HSE06 gives trigonal MnPbCaBr₆ (space group No. 163) a calculated E_g of 4.08 eV. HSE06 gives monoclinic Ti₂Fe₂O₇ (space group No. 12) a calculated E_g of 3.66 eV. In experiments on Ti2Fe2O7 (phase not stated), the optical gap is 2.5 eV. HSE06 gives triclinic C₃₀H₃₄P₂S₂ (space group No. 1) a calculated E_g of 2.73 eV. HSE06 gives monoclinic CsCeO₅As (space group No. 15) a calculated E_g of 3.82 eV. HSE06 gives monoclinic C₁₄H₁₀Cl₄Fe₂N₈ (space group No. 14) a calculated E_g of 2.94 eV. HSE06 predicts that monoclinic lithium indium phosphate (Li₃In₂(PO₄)₃) (space group No. 14) has a calculated E_g of 5.86 eV. HSE06 gives hexagonal GdRb₃Si₂O₇ (space group No. 194) a calculated E_g of 5.27 eV. HSE06 predicts that monoclinic Cr₂Ca₃Si₄O₁₄ (space group No. 15) has a calculated E_g of 4.33 eV.